DFT results

MS1 run on LaAlSe3 (R-3c) finished: calculated smallest direct gap = 0.992 eV
MACE-MPA-0 (machine-learned potential) run on Cd6HgTe7 (R3m, no. 160) finished: shear modulus (Hill average) = 12.15 GPa, Young's modulus (Hill average) = 32.52 GPa, elastic constant C11 = 54.08 GPa, elastic constant C12 = 25.44 GPa, elastic constant C13 = 21.28 GPa, elastic constant C33 = 57.16 GPa
SevenNet-l3i5 (machine-learned potential) run on NbO4Sc (Cmmm, no. 65), -1.6% uniaxial deformation along [100] finished: volume = 12.2 Å³/atom
PET-MAD-S 1.6 (machine-learned potential) run on Li6MoO6 (R-3, no. 148) finished: elastic constant C44 = 57.96 GPa, Poisson's ratio (Hill average) = 0.242, longitudinal speed of sound in a polycrystal = 6.543 km/s, transverse speed of sound in a polycrystal = 3.817 km/s, elastic Debye temperature = 599.4 K
r²SCAN run on NiPd5 (C2/m, no. 12), using the PtPd5 cell parameters (remark: doubtful) finished: density of states within about 0.2 eV of the Fermi level = 1.304 states/eV per atom, spin polarisation near the Fermi level = -74.43 %
r²SCAN run on PbTe4Zn3 (R3m, no. 160) finished: volume = 32.4 Å³/atom
PET-OMAD-S (machine-learned potential) run on scheelite-type INaO4, under biaxial strain of +1% in the (001) plane finished: energy relative to the unstrained cell = 0.446 meV/atom, mean in-plane stress, positive in tension = 0.481 GPa
HSE run on GeRh2Ti (Fm-3m, no. 225) finished: volume = 14.1 Å³/atom
SevenNet-0 (machine-learned potential) run on Ag2MgGeS2Se2 (Fmm2) finished: volume = 24.9 Å³/atom
GGA-PBEsol run on Fe2Ni (Immm, no. 71), under biaxial strain of +2% in the (010) plane finished: density of states within about 0.2 eV of the Fermi level = 0.843 states/eV per atom, mean Fermi velocity = 3.067 10⁵ m/s, spin polarisation near the Fermi level = -59.53 %, largest spin moment on one atom = 2.607 μB, energy relative to the unstrained cell = 2.693 meV/atom, mean in-plane stress, positive in tension = 1.956 GPa
HSE run on Ba2GaInO5 (Cm, no. 8), +1% biaxial strain parallel to (001), zero out-of-plane strain finished: calculated band gap = 3.38 eV
GGA-PBEsol run on monoclinic AlNbO4 (C2/m, no. 12), +1.6% uniaxial deformation along [010] (remark: doubtful) finished: mean electron effective mass = 1.26 m_e
r²SCAN run on Al4Ca2Ga3Ni (P-4m2, no. 115) finished: density = 4.009 g/cm³, mean distance to the nearest neighbour = 2.661 Å, lattice constant a = 4.158 Å, lattice constant c = 10.93 Å, mean distance from the Ni site to its 4 nearest neighbours = 2.483 Å
B3LYP run on O3SZn4 (I-42m, no. 121), -1.6% uniaxial deformation along [110] finished: calculated band gap = 2.61 eV
HSE run on chalcopyrite AgAlSe2, under biaxial strain of +1% in the (001) plane finished: strain normal to the (001) plane = -1.430 %
GGA-PBEsol run on IrPbSr (P4/nmm, no. 129), pressurized to 4 GPa finished: volume = 24.2 Å³/atom
LDA run on AlSnV6 (Pm-3, no. 200) (remark: doubtful) finished: formation energy = -0.11 eV/atom
LDA run on ordered TiS0.8Se1.2 (C2/m, no. 12) (remark: doubtful: it includes the strain energy of another functional's geometry) finished: formation energy = -1.38 eV/atom
MACE-MPA-0 (machine-learned potential) run on Cl6CuRb2V (P-3m1, no. 164) finished: elastic constant C11 = 19.67 GPa, elastic constant C12 = 18.02 GPa, elastic constant C13 = 4.98 GPa, elastic constant C33 = 35.57 GPa, elastic constant C44 = -0.90 GPa
r²SCAN run on CsGdO2 (P6_3/mmc, no. 194) finished: calculated band gap = 2.92 eV
GGA-PBEsol run on Cs2F2I4Mn (I4/mmm, no. 139) finished: density of states within about 0.2 eV of the Fermi level = 0.168 states/eV per atom, spin polarisation near the Fermi level = 28.04 %, largest spin moment on one atom = 3.039 μB
r²SCAN run on Cl6CsIrMg (P312, no. 149) finished: formation energy = -1.55 eV/atom
vdW-DF-C09 run on Al6As3GaP4 (R3m, no. 160) (remark: doubtful: it includes the strain energy of another functional's geometry) finished: formation energy = -0.51 eV/atom
LDA run on CoIrSc4 (P4/mmm, no. 123) finished: spin polarisation near the Fermi level = 3.57 %, largest spin moment on one atom = 0.344 μB, magnetocrystalline anisotropy (positive for an easy axis) = -0.001 meV/atom, magnetocrystalline anisotropy per volume (positive for an easy axis) = -0.012 MJ/m³, orbital moment of the most magnetic element = 0.017 μB